Computed values

With r2SCAN, we obtain for IrNi (C2/m, monoclinic) a 450 nm reflectance of 69 %, a 550 nm reflectance of 75 %, a 633 nm reflectance of 77 % and a 650 nm reflectance of 77 %.
Calculations on Sc2FeAg (P4/mmm) with r2SCAN yield a magnetic moment on the scandium atom of -0.33 Bohr magnetons and a magnetic moment on the iron atom of 2.23 Bohr magnetons.
With r2SCAN+rVV10 shifted to the HSE06 gap, we obtain for Cl6PuRbSr (P-31c, trigonal) a direct absorption edge (α = 1 μm⁻¹) of 6.09 eV, a computed absorption onset relative to the band gap of 2.38 eV, a direct absorption edge (α = 10 μm⁻¹) of 6.34 eV, a direct-transition absorption coefficient α(589 nm) of 0.00 per μm and an ideal solar conversion efficiency of a 0.5 micron thick PV cell without phonon-assisted absorption of 0.0 %.
With r2SCAN+U+rVV10, we obtain for TlWH2Cl8 (P-1) a mean atomic volume of 23 Å3/atom.
With r2SCAN+rVV10, we obtain for Ag3Br2Cl6Os (C2/m, monoclinic) a total magnetic moment per atom of 0.0 μB per atom.
Calculations on La2NiRuO6 (P21/c) with HSE06 yield a computed direct band gap of 1.82 eV.
Calculations on AlPdRhSc (F-43m, cubic) with r2SCAN yield an interband ε2 at 0.5 eV of 55, an interband ε2 at 0.75 eV of 13, an interband ε2 at 1 eV of 13, an interband ε2 at 1.25 eV of 18, an interband ε2 at 1.5 eV of 16 and an interband ε2 at 2 eV of 8.2.
Calculations on tin-119 Mössbauer spectra of P4SiSnZn2 (I-4, tetragonal) with r2SCAN yield a Sn isomer shift δ (vs. CaSnO3 or SnO2) of 1.63 mm/s, a Mössbauer quadrupole splitting of tin of 0.11 mm/s, a Vzz at the Sn nucleus of -1.27 ×10²¹ V/m² and an electric field gradient asymmetry η at the tin nucleus of 0.00.
Calculations on IrRhSi2Sr (I-4m2, tetragonal) with r2SCAN yield a 4d orbital population per Rh atom (occupied states) of 8.5, an EF-referenced center of mass of the occupied Rh 4d partial DOS of -3.40 eV, a 5d orbital population per Ir atom (occupied states) of 8.2, an EF-referenced center of mass of the occupied Ir 5d partial DOS of -3.62 eV, a 3p orbital population per Si atom (occupied states) of 2.9 and an EF-referenced center of mass of the occupied Si 3p partial DOS of -3.86 eV.
Calculations on ZnAlON (Pmc21) with r2SCAN yield an Al–O nearest-neighbor distance of 1.82 Å, an Al–N nearest-neighbor distance of 1.84 Å and a Zn–N nearest-neighbor distance of 1.97 Å.
With r2SCAN, we obtain for monoclinic O6WY2 a Vzz at the W nucleus of -27.5 ×10²¹ V/m² and an electric field gradient asymmetry η at the tungsten nucleus of 0.34.
Calculations on Sr2Rh2Ga (Immm) with r2SCAN yield an interband ε2 at 3 eV of 10 and an interband ε2 at 5 eV of 4.0.